Computed values

crystal; case; method; remark; result
W substituting for Al at the (211) twin boundary in θ-CuAl2; one solute atom per 0.74 nm²; DFT-PBEsol; not checked against measurements; ΔW_sep per solute atom (Rice-Wang), solute at the most stable site of either fracture surface, negative for embrittlement 0.63 eV
Co at the coherent interface of Rh(111) with Ru(0001); one solute atom per 0.75 nm², matched at 1:1 surface cells, rotated by 0°, Ru strained by -0.6% and -0.6%; DFT-PBEsol; "the same calculation in r2SCAN missed its lab check; an idealized interface, with no sites tried inside the Ru; the conductor would break within itself first"; Rice-Wang embrittlement energy per solute atom, signed negative for embrittlers and positive for cohesion enhancers, solute ending up on the Rh fracture surface -0.18 eV
Mn replacing Ni at the coincidence heterointerface of NiAl(110) and the Ta-terminated (0001) face of WC-prototype TaN; one solute atom per 1.51 nm², matched at 13:20 surface cells, rotated by 16.1°, TaN strained by 1.5% and -0.6%; DFT-PBEsol; "the same calculation in r2SCAN missed its lab check; an idealized interface, with no sites tried inside the TaN; the conductor would break within itself first"; Rice-Wang ΔW_sep per solute, solute retained on the cleaved TaN surface (< 0 embrittling) 1.07 eV
W substituted at Al sites of the NiAl/bcc Ta (110)/(110) coincidence interface; one solute atom per 0.70 nm², matched at 2:3 surface cells, rotated by 0°, Ta strained by 0.1% and 0.1%; RPBE; "the same calculation in r2SCAN missed its lab check; an idealized interface, with no sites tried inside the Ta; the conductor would break within itself first"; Rice-Wang embrittlement energy per solute atom, signed negative for embrittlers and positive for cohesion enhancers, solute ending up on the Ta fracture surface 2.13 eV
Ta substituting for Co at the coincidence interface of Si-terminated CoSi2(111) with Ta-terminated WC-type TaN(0001); one solute atom per 0.86 nm², matched at 7:12 surface cells, rotated by 10.9°, TaN strained by -2.2% and -2.2%; DFT-PBEsol; "the same calculation in r2SCAN missed its lab check; an idealized interface, with no sites tried inside the TaN; the conductor would break within itself first"; Rice-Wang ΔW_sep per solute, solute retained on the cleaved TaN surface (< 0 embrittling) 2.63 eV
Co substituting for Al at the Σ5 (210)[001] symmetric tilt grain boundary in CsCl-type NiAl; one solute atom per 0.73 nm²; DFT (r2SCAN); "not checked against measurements; the host has moments that may be an artifact"; "ΔW_sep per solute atom (Rice-Wang), solute at the most stable site of either fracture surface, negative for embrittlement 0.23 eV; segregation-induced change in ideal work of fracture per unit area, solute at its most stable site on either fracture surface 0.05 J m⁻²; ΔE_seg,surf vs substitutional site in bulk NiAl, most stable site on either fracture surface, negative if bound -0.07 eV"
Si solute at the Σ9(114)[1-10] STGB in fcc Cu; one solute atom per 1.08 nm²; DFT-PBEsol; only its sign in r2SCAN was checked against measurements; solute-induced change in the work of separation per solute atom in the Rice-Wang model, solute staying where cleavage leaves it (negative = embrittling) -0.16 eV
interstitial H at the MoSi2(110)/TaN(0001) coincidence interface (tetragonal MoSi2, N-terminated WC-type TaN); one solute atom per 0.71 nm², matched at 4:9 surface cells, rotated by 0.1°, TaN strained by 2.8% and 2.5%; RPBE; "the same calculation in r2SCAN missed its lab check; an idealized interface, with no sites tried inside the TaN; the fracture surfaces are metastable"; Rice-Wang ΔW_sep per solute, solute retained on the cleaved MoSi2 surface (< 0 embrittling) -0.48 eV
Ag_Si at the CoSi2(111)/β-Si3N4(0001) coincidence interface (Si-terminated CoSi2); one solute atom per 0.49 nm², matched at 4:1 surface cells, rotated by 0°, Si3N4 strained by -1.2% and -1.2%; RPBE; "the same calculation in r2SCAN missed its lab check; an idealized interface, with no sites tried inside the Si3N4; depends on the coverage, as the cell is narrow; the fracture surfaces are metastable"; Rice-Wang ΔW_sep per solute, solute retained on the cleaved CoSi2 surface (< 0 embrittling) -0.73 eV
Y at the Mo/α-Al2O3 coincidence phase boundary, (110) plane of Mo against the Al-terminated (0001) plane of α-Al2O3; one solute atom per 0.77 nm², matched at 11:4 surface cells, rotated by 7.1°, Al2O3 strained by 2.4% and -3.9%; DFT (r2SCAN); "this method missed its lab check; an idealized interface, with no sites tried inside the Al2O3; the cell's two interfaces act on each other across the thin layer"; "Rice-Wang embrittlement energy per solute atom, signed negative for embrittlers and positive for cohesion enhancers, solute ending up on the Mo fracture surface 0.23 eV; Δ(2γ_int), solute on the Mo fracture surface 0.05 J m⁻²"
Mn substituting for Mo at the (211) twin boundary in C11b MoSi2; one solute atom per 0.85 nm²; DFT-PBEsol; not checked against measurements; ΔW_sep per solute atom (Rice-Wang), solute at the most stable site of either fracture surface, negative for embrittlement -0.66 eV
palladium segregated at the Cu(111)∥N-terminated wz-AlN(000-1) coincidence interface; one solute atom per 0.72 nm², matched at 13:9 surface cells, rotated by 13.9°, AlN strained by -2.2% and -2.2%; RPBE; "the same calculation in r2SCAN missed its lab check; an idealized interface, with no sites tried inside the AlN; the cell's two interfaces act on each other across the thin layer; the fracture surfaces are metastable; the conductor would break within itself first"; Rice-Wang embrittlement energy per solute atom, signed negative for embrittlers and positive for cohesion enhancers, solute ending up on the Cu fracture surface -0.15 eV
tetragonal MoSi2(110) ∥ Ti(0001) coincidence interface with Mn on an Mo site; one solute atom per 0.71 nm², matched at 4:9 surface cells, rotated by 0.1°, Ti strained by 2.8% and 2.5%; DFT (r2SCAN); "this method missed its lab check; an idealized interface, with no sites tried inside the Ti; the conductor would break within itself first"; "Rice-Wang embrittlement energy per solute atom, signed negative for embrittlers and positive for cohesion enhancers, solute ending up on the Ti fracture surface 1.65 eV; Δ(2γ_int), solute on the Ti fracture surface 0.37 J m⁻²"
Al at the coincidence interface of Ir(111) with two sheets of graphene; one solute atom per 0.83 nm², matched at 13:16 surface cells, rotated by 13.9°, graphene strained by -0.5% and -0.5%; RPBE+D4; "the same calculation in r2SCAN missed its lab check; an idealized interface, with no sites tried inside the graphene; its dispersion energy is unsure; its electronic state is unsure"; Rice-Wang embrittlement energy per solute atom, signed negative for embrittlers and positive for cohesion enhancers, solute ending up on the Ir fracture surface -0.14 eV
Ni substituting for W at the (211) twin boundary in C11b WSi2; one solute atom per 0.85 nm²; RPBE; not checked against measurements; ΔW_sep per solute atom (Rice-Wang), solute at the most stable site of either fracture surface, negative for embrittlement -1.57 eV
Al incorporated on the Si sublattice where Si-terminated CoSi2(111) meets Ru(0001) in a coincidence lattice; one solute atom per 0.86 nm², matched at 7:13 surface cells, rotated by 5.2°, Ru strained by 2% and 2%; RPBE; "the same calculation in r2SCAN missed its lab check; an idealized interface, with no sites tried inside the Ru; the conductor would break within itself first"; Rice-Wang embrittlement energy per solute atom, signed negative for embrittlers and positive for cohesion enhancers, solute ending up on the Ru fracture surface 1.37 eV
Ta substituting for Si at the coincidence interface of tetragonal MoSi2(110) with Ti-terminated TiN(111); one solute atom per 0.71 nm², matched at 4:9 surface cells, rotated by 0.1°, TiN strained by 0.9% and 0.6%; DFT-PBEsol; "the same calculation in r2SCAN missed its lab check; an idealized interface, with no sites tried inside the TiN; the conductor would break within itself first"; Rice-Wang ΔW_sep per solute, solute retained on the cleaved MoSi2 surface (< 0 embrittling) -0.87 eV
magnesium at the coincidence-lattice interface between the (110) face of Mo and the (001) face of TiN; one solute atom per 0.84 nm², matched at 12:10 surface cells, rotated by 26.2°, TiN strained by -1.9% and -4.1%; DFT-PBEsol; "the same calculation in r2SCAN missed its lab check; an idealized interface, with no sites tried inside the TiN; the fracture surfaces are metastable"; Rice-Wang ΔW_sep per solute, solute retained on the cleaved TiN surface (< 0 embrittling) 1.04 eV
P substituting for Al at the coincidence interface of RuAl(110) with N-terminated TiN(111); one solute atom per 1.64 nm², matched at 13:21 surface cells, rotated by 11.3°, TiN strained by 1.7% and -1.2%; DFT-PBEsol; "the same calculation in r2SCAN missed its lab check; an idealized interface, with no sites tried inside the TiN"; Rice-Wang ΔW_sep per solute, solute retained on the cleaved RuAl surface (< 0 embrittling) -0.55 eV
Ag substituted at Cu sites of the θ-CuAl2(001)/TiN(001) coincidence interface, Al-terminated on the θ-CuAl2 side; one solute atom per 0.72 nm², matched at 1:4 surface cells, rotated by 0°, TiN strained by 0.3% and 0.3%; DFT-PBEsol; "the same calculation in r2SCAN missed its lab check; an idealized interface, with no sites tried inside the TiN"; Rice-Wang ΔW_sep per solute, solute retained on the cleaved TiN surface (< 0 embrittling) 2.41 eV
Zn at the Σ5 (310)[001] symmetric tilt grain boundary in fcc Ir; one solute atom per 0.94 nm²; DFT (r2SCAN); only its sign was checked against measurements; "ΔW_sep per solute atom (Rice-Wang), solute at the most stable site of either fracture surface, negative for embrittlement -1.13 eV; segregation-induced change in ideal work of fracture per unit area, solute at its most stable site on either fracture surface -0.19 J m⁻²"
Cu-for-Ru substitution at the coincidence-site-lattice interface of RuAl(110) with O-terminated α-quartz SiO2(0001); one solute atom per 1.26 nm², matched at 10:6 surface cells, rotated by 0°, SiO2 strained by 1.1% and -1%; DFT (r2SCAN); "this method missed its lab check; an idealized interface, with no sites tried inside the SiO2; the partner has distorted; may not be fully relaxed; the host has moments that may be an artifact; the interface was relaxed in a higher electronic state; the conductor would break within itself first; the fracture surfaces are metastable; the bare oxygen-rich face may have a lower form"; "Rice-Wang ΔW_sep per solute, solute retained on the cleaved RuAl surface (< 0 embrittling) 0.89 eV; ΔW_sep (solute on the RuAl fracture surface) 0.11 J m⁻²"
F at the coincidence interface of Cu(111) with Si-terminated 3C-SiC(111); one solute atom per 0.72 nm², matched at 13:9 surface cells, rotated by 13.9°, SiC strained by -1.4% and -1.4%; DFT-PBEsol; "the same calculation in r2SCAN missed its lab check; an idealized interface, with no sites tried inside the SiC; the conductor would break within itself first"; Rice-Wang embrittlement energy per solute atom, signed negative for embrittlers and positive for cohesion enhancers, solute ending up on the Cu fracture surface -0.29 eV
Pd at the Ta-terminated Cu(111)/B1-TaN(111) coincidence interface; one solute atom per 0.72 nm², matched at 13:9 surface cells, rotated by 13.9°, TaN strained by -2.3% and -2.3%; DFT-PBEsol; "the same calculation in r2SCAN missed its lab check; an idealized interface, with no sites tried inside the TaN; the partner has distorted; the conductor would break within itself first"; Rice-Wang embrittlement energy per solute atom, signed negative for embrittlers and positive for cohesion enhancers, solute ending up on the Cu fracture surface -0.02 eV